compound; case; theory; remark; core-level Hf 4f7/2 binding-energy shift (relative to the substrate's own line) [eV]
monoclinic HfO2(001) hydroxylated to 7.6 bridged OH groups/nm²; "surface Hf atom (bonded to 6 O, and to S of the adsorbate; 1.1 Å below the adsorbate-free surface's top heavy atom) beside intact adsorbed EtSH, surface coverage 0.95 nm⁻²"; PBEsol ΔSCF on r2SCAN+rVV10 geometries; "its lab check passed, but had no case like this; less sure for a transition metal in a compound"; -0.05